Calculations on a P_Al center in ordered In0.25Al0.75As (P-43m, #215) (alloy with ordered site occupancies) with HSE06 (remark: a charge may not be stable) yield a minimum stable charge state of -2 e.
Calculations on Co on Mg's site in MgZn3Se4 (P-43m) (an ordered alloy) with r2SCAN with HSE06 band edges (remark: this method missed its lab check) yield a minimum stable charge state of -1 e.
With r2SCAN with HSE06 band edges, we obtain for Sr on Zr's site in HfZrO4 (P21) (an ordered alloy) a minimum stable charge state of -2 e.
With r2SCAN with HSE06 band edges, we obtain for a P_Y center in rhombohedral yttrium oxyfluoride (R-3m, #166) (remark: a further charge may be stable) a minimum stable charge state of -2 e.